Calculated properties

| Formula | Symmetry | System | Method | Remark | Result | measured |
|---|---|---|---|---|---|---|
| W2MoVO8 | Cmm2 | (100)-oriented surface, 10.2 Å thin film | r2SCAN meta-GGA | doubtful | surface energy per unit area 1.17 J/m^2 | - |
| LaCo2SiP | I4mm | - | DFT (PBEsol) | - | N(E) within ~0.4 eV of E_F 0.719 states/eV per atom; spin polarization near E_F 16.61 %; maximum site-projected spin moment 0.562 μ_B | - |
| Ta2WMoS8 | P3m1 | Cl substituting for S (site 6 of 8), 1 in 32 | r2SCAN+rVV10 | doubtful: the cells may differ in a second way, such as a distortion that only some of them made, so their differences needn't come from the stated change | N(E) within ~0.4 eV of E_F 0.344 states/eV per atom | - |
| thortveitite-type In2Ge2O7 | C2/m | Pb-for-Ge substitution (Pb_Ge), site fraction 1/6 | DFT (PBEsol) | - | calculated max. energy gap near E_F 1.515 eV; calculated ε(lowest unoccupied) − ε(highest occupied) 1.515 eV | undoped In2Ge2O7 (C2/m): band gap = 4.43 eV |
| HfNiSi2 | P4/nmm | Fe-for-Ni substitution (Fe_Ni), site fraction 1/8 | DFT (PBEsol) | - | ΔE_sub 0.18 eV | - |
| SrBiO2Br | P21/m | - | HSE06 hybrid DFT | - | calculated bandgap 4.63 eV | - |
| MgCoF5 | C2/c | neutral vacant Co site (Va_Co), 28-atom supercell, referenced to the pure elements | DFT (PBEsol) | not the ground state | formation enthalpy 7.74 eV | - |
| AgBS2 | P21 | (001) surface, 14.2 Å film | DFT-LDA | doubtful: it includes the strain energy of another functional's geometry | surface energy per unit area 0.46 J/m^2 | - |
| Sn2Ge3SeTe4 | R3m | (11-20)-oriented surface, 8.7 Å thin film | DFT (PBEsol) | - | surface energy per unit area 0.32 J/m^2 | - |
| Y4GaScN6 | C2/m | - | BEEF-vdW | - | effective mass of electrons 0.28 mₑ | - |
| NbWMo2C2 | P21 | (001)-oriented surface, 6.1 Å thin film | r2SCAN meta-GGA | - | N(E) within ~0.2 eV of E_F 0.694 states/eV per atom | - |
| Ti2PtPdGa2 | P-6m2 | - | DFT (PBEsol) | - | formation energy from the elements -0.78 eV atom⁻¹ | - |
| SrLaAuSTe2 | Cmcm | (010)-oriented surface, 21.6 Å thin film | PBEsol+D3(BJ) | - | ionization potential 3.50 eV | - |
| K3TaSe2Po2 | Fmm2 | Te substituting for Po, 1 in 8 | HSE06 hybrid DFT | - | cell parameter a 11.22 Å; unit-cell edge length b 12.58 Å; cell length c 8.732 Å; average distance from the dopant site to its nearest neighbor 2.651 Å; atomic volume change ΔΩ/Ω_0 -0.258 % | - |
| LiNb2O4 | Pnnm | - | DFT-LDA | - | N(E) within ~0.4 eV of E_F 0.488 states/eV per atom | - |
| Sc3Cu2Ga9 | C2/m | Y-for-Sc substitution (Y_Sc) (next to 2 Cu and 10 Ga), site fraction 1/6 | r2SCAN meta-GGA | - | N(E) within ~0.4 eV of E_F 0.324 states/eV per atom | - |
| Cu5Si | P-62m | - | DFT (PBEsol) | - | cell volume per atom 11.4 Å³ per atom | - |
| W2B3 | Imm2 | - | PET-OMAD-S (machine-learned potential) | - | cell volume per atom 9.6 Å³ per atom | - |
| SnZnSeTe | Cm | Sb-for-Se substitution (Sb_Se), site fraction 1/9 | DFT-LDA | doubtful: it includes the strain energy of another functional's geometry | ΔE_sub 1.30 eV | - |
| Ag4Al | I4/m | - | EAM (force field) | - | cell volume per atom 16.9 Å³ per atom | - |
| ZrHf2Ta2Co | I-4m2 | - | DFT (PBEsol) | - | N(E) within ~0.4 eV of E_F 1.055 states/eV per atom; mixing energy relative to ZrHf4Co and ZrTa4Co in the P4/mmm structure 24.70 meV/atom | - |
| Cd2ZnSeTe2 | Cmc21 | (010) surface, 7.6 Å film | WC | - | ionization potential 5.53 eV | - |
| Sr3Ga4 | Immm | (100)-oriented surface, 6.4 Å thin film | DFT (PBEsol) | - | N(E) within ~0.2 eV of E_F 0.816 states/eV per atom | - |
| MnAu2Zn | Fm-3m | (110)-oriented surface, 4.4 Å thin film | optPBE-vdW | - | work function Φ 4.61 eV | - |
| K5RbAu2Br4 | C2 | - | DFT (PBEsol) | - | transverse wave speed c_T in a polycrystalline solid 1.356 km s⁻¹; Debye characteristic temperature from elastic data 135.9 K | - |
| Ti4MnSe8 | I-4m2 | neutral Ti self-interstitial (Ti_i), 26-atom supercell, referenced to the pure elements | DFT (PBEsol) | - | formation enthalpy -1.64 eV | - |
| Ca4PdAg | P4/mmm | - | revTPSS | - | N(E) within ~0.4 eV of E_F 0.558 states/eV per atom | - |
| LaHfNO2 | I212121 | C substituting for N, 1 in 6 | r2SCAN meta-GGA | - | ΔE_sub 4.35 eV | - |
| ordered In0.5Al0.5N | Pna21 | (010)-oriented surface, 16.6 Å thin film | HSEsol | - | calculated bandgap 2.51 eV | In0.5Al0.5N (alloy, wurtzite, P63mc): optical gap = 2.56 eV (film, sputtered on sapphire, degenerate n-type 10^20-10^21 cm-3, Burstein-Moss shifted) |
| Pt2AgS3 | P-3m1 | - | DFT (PBEsol) | - | incompressibility 76 GPa | - |
| Sr3Ca4Zn | P4/mmm | neutral C interstitial, 32-atom cell | r2SCAN meta-GGA | - | maximum host-atom displacement 0.297 Å | - |
| Sr3Al2SnGe | Imm2 | (100)-oriented surface, 8.7 Å thin film | HSE06 hybrid DFT | - | work function Φ 3.34 eV | - |